- surface-hydroxylated m-ZrO2(-111) (4.5 OH_br/nm²), C atom (in C4H13N2Si; bonded to 3 H and N; one of 4 alike) of the adsorbed product of the step O-H* + SiH(NMe2)3 → O-SiH(NMe2)2* + HNMe2, coverage 0.75 per nm²: r2SCAN ΔSCF on r2SCAN+rVV10 geometries (remark: not checked against measurements; the product may have lower forms) C 1s core-level shift relative to C bonded to 3 H and N in gas-phase SiH(NMe2)3 -0.30 eV, initial-state contribution to the C 1s core-level shift relative to C bonded to 3 H and N in gas-phase SiH(NMe2)3 0.67 eV, ΔBE_FS(C 1s) vs. C bonded to 3 H and N in gas-phase HSi(NMe2)3 -0.97 eV
- low-density amorphous InGaZnO4 (5.53 g/cm³), O atom (neighbours Ga at 1.82 Å (which has 4 O), Ga at 1.89 Å (5 O), Zn at 2.01 Å (5 O)), defect-free, quenched sample 6, 1 eV broadening, energy scale calibrated to ZnO's measured peak: r2SCAN with a full core hole (remark: not checked against measurements; a learned potential made the glass) oxygen K-shell absorption cross-section σ at the spectrum's only peak 1.24 Mb
- initially bare monoclinic HfO2(-111), then modified (added HF: 1.5 per nm²), recoil ejection of F from the surface, kick along the outward normal to the F atom, which has 1 F-Hf bond to the surface and lies 0.07 Å below the highest atom, 1.31 nm² cell at 0 K: r2SCAN (remark: not checked against measurements) frozen-geometry removal energy E_rem of neutral F 7.25 eV
- OH-terminated α-cristobalite SiO2(101) with 4.9 OH nm⁻² as single silanols, reaction Sn-O-H* + TiCl4 → Sn-O-TiCl3* + HCl (next cycle's ligand exchange; following O-H* + SnCl4 → O-SnCl3* + HCl and then O-SnCl3* + H2O → O-SnCl2(OH)* + HCl and then O-SnCl2(OH)* + H2O → O-SnCl(OH)2* + HCl and then O-SnCl(OH)2* + H2O → O-Sn(OH)3* + HCl; the grafted Sn is bonded to one O and one OH of the surface), 1.63 nm² cell: rev-vdW-DF2//r2SCAN+rVV10 (remark: r2SCAN+rVV10 missed its lab check on barriers; a lower path may exist; the starting surface has a lower form) ΔE‡ relative to the adsorbed reactants 0.58 eV, TS energy relative to isolated reactants -0.41 eV, reverse activation barrier Ea,r with respect to the adsorbed products 0.18 eV, overall energy barrier including desorption (largest rise from any state to a subsequent one) 0.83 eV
- bare tetragonal W2N(001), of the β-Mo2N type, ordered monolayer of the amine C8H19N (R-NH2 → RNH2*, R = octyl): BEEF-vdW on rev-vdW-DF2 geometries (remark: not checked against measurements; the uncoated surface has a lower, rebuilt form; a small difference, which magnifies errors) reaction energy per additional molecule as coverage goes from 3.64 to 5.46 nm⁻² (negative if favourable) -1.0 eV
- added chlorine atom in amorphous Ta4N, in one cell, at the highest saddle of the easiest endless path, with nearby atoms Ta 2.26, Ta 2.26, Ta 2.40, Ta 2.44 Å away: r2SCAN (remark: a learned potential made the glass) AIM charge of Cl -1.04 e, rough estimate of the partial volume of chlorine 16.7 Å3, displacement of the most displaced host atom (Ta) 0.53 Å
- α-Al2O3 (R-3c, rhombohedral), Ga–H defect pair (Ga_Al–H_i), net spin 1 μB at charge -2 and 0 μB at charge -3, in a metastable form at charge -3: HSE06 (remark: the pair isn't bound at some charges) offset ΔQ of the potential energy curve minima for charge states -2 and -3 1.64 amu^½ Å, maximum ionic displacement between the -2 and -3 charge states 0.14 Å
- 4H-SiC (P6_3mc, hexagonal), vanadium on the Si site paired with an interstitial F atom, 4H polytype, charge 0, on the Si site with 4 C at 1.89 to 1.90 Å, atom: C with 3 Si at 1.86 to 1.93 Å, 1 V at 1.97 Å and 1 F at 2.28 Å, 2.0 Å from the defect: r2SCAN ΔSCF (remark: such values missed their lab check) carbon 1s core-electron binding energy minus its value at the same site in the defect-free lattice -0.06 eV, C 1s XPS chemical shift vs. the mean of all carbon sites in the defect-free crystal -0.08 eV, initial-state C 1s binding-energy shift with respect to the corresponding site in the pristine crystal 0.31 eV, final-state relaxation contribution to the C 1s BE shift from the perfect-lattice value at the same site -0.37 eV
- HfZrO4 (Pc, monoclinic), Ga–W defect pair (Ga_Hf–W_Hf), polar orthorhombic phase, Hf and Zr in alternate (001) planes, charge 0, spin 1/2, about C1 symmetry, nucleus: Zr with 7 O at 2.02 to 2.32 Å, 3.46 Å from the atom with the most spin: HSE06 (remark: hardly checked against measurements for such a metal; the isotropic part is numerically unsure by about 3 MHz; the isotropic part lacks core polarization) isotropic component of the ⁹¹Zr hyperfine tensor -10.5 MHz
- elementary step MoOF4* + H* ⟶ MoOF3* + HF* on H-precovered Mo(110) at 10.7 H per nm², 1.12 nm² cell: r2SCAN+rVV10//rev-vdW-DF2 (remark: the same calculation in rev-vdW-DF2 missed its lab check on clean surfaces' barriers; the barrier may be too high, as the path starts above the reactants' lowest state; the clean surface's value is doubtful; the barrier may be too low, as DFT didn't follow the whole path) ETS(covered) − ETS(clean), both relative to the gas phase 0.97 eV
- amorphous In-Ga-O with In:Ga = 1:1, O atom (bonded to 1 In and 2 Ga; 2.50 Å from the defect) at an O vacancy holding one H (charge -1; as H on metal; the missing O was bonded to 2 In and 1 Ga; nearest metals Ga at 1.5 Å, In at 1.8 Å, In at 2.3 Å, Ga at 3.0 Å and Ga at 3.3 Å): LAK on r2SCAN geometries (remark: such values missed their lab check; a learned potential made the glass; it may ionize in a larger cell; metals trap two of the electrons, and in HSE06 such forms are almost never as stable as charge +1) ¹⁷O NMR quadrupolar coupling parameter C_Q 4.94 MHz
- bare Al(111) surface, ordered monolayer of the amine C4H11N (R-NH2 → RNH2*, R = butyl), 3.63 molecules per nm², 1 per cell: r2SCAN+rVV10 on rev-vdW-DF2 geometries (remark: this kind of calculation missed its lab check; such changes were mostly too negative; a thicker slab binds a little more weakly) ΔΦ -2.53 eV
- AuAl2 (Fm-3m, cubic), freestanding [110]-oriented nanowire, 1.16 nm in diameter,, 25 atoms per repeat, as Al16Au9, 300 K, current along the wire: r2SCAN (remark: not checked against measurements) G_ball 9.04 G₀, Sharvin conductance per unit area 0.660 ×10¹⁵ S/m², ballistic conductance per area normalized to the bulk value 0.926, fraction of bulk conductivity at the same constant scattering time 0.598
- F-on-N substitution close to the Al2O3/GaN(0001) heterointerface, 6.2 Å into the GaN from interface 1, the Ga face, (0001), of GaN against Al2O3: r2SCAN (remark: one site in one model; a metastable level in HSE06; the same calculation in HSE06 missed its lab check) Et − Ev (+2/+1), GaN 2.24 eV, Et − Ev (+1/0), GaN 1.83 eV
- the second transition state in the aqueous cleavage of the Si-O bond of SiH(GeH3)2-OH (a cluster model of SiGe) by water (helped by H3PO4), 3 further explicit waters, etchant at 1 mol/L, associative path; at this point: Si-O breaks and H transfer: B3LYP-D4/C-PCM Si-O bond distance (bond to the leaving group) 2.259 Å, magnitude of the imaginary vibrational frequency 224 cm⁻¹
- H interstitial in 1:3:6 (In:Ga:Zn) amorphous In-Ga-Zn oxide, mean over samples: HISS + transition-state theory with r2SCAN prefactors (remark: a learned potential made the glass; the activation energy is too high, to judge by measurements) lg(D / cm² s⁻¹) at 100 °C for q = +1 -17.9